Ba2CdGe2O7 [P-421m] was studied in DFT (PBEsol), where its electron band mass equals 0.37 m_0.

2H-CuYO2 was studied in DFT-LDA, where its electron band mass equals 0.70 m_0.

Within DFT (PBEsol), BaSrZr2O6 [Amm2] (+2% biaxial strain in the (100) plane, other dimensions held) (remark: doubtful: the result may have an error that comes from the set-up or the analysis) is found to have an electron band mass of 0.60 m_0.

Within r2SCAN+D4+SOC, NaCs2NF6 [Fm-3m] (at 3 GPa) is found to have an electron band mass of 1.60 m_0.

Within vdW-DF3-opt1, C6H16O4P2 [P-1] is found to have an electron band mass of 1.13 m_0.

Measurements on Nb2O5 (phase not stated) find an electron mass of 3 m_e (density-of-states). Within r2SCAN+D3(BJ), Nb2O5 [P-1] (remark: doubtful) is found to have an electron band mass of 1.56 m_0.

Within r2SCAN+D3(BJ), C7F5N [Pc] (remark: doubtful) is found to have an electron band mass of 5.61 m_0.

SrLi6F8 [R-3] was studied in r2SCAN meta-GGA, where its electron band mass equals 0.71 m_0.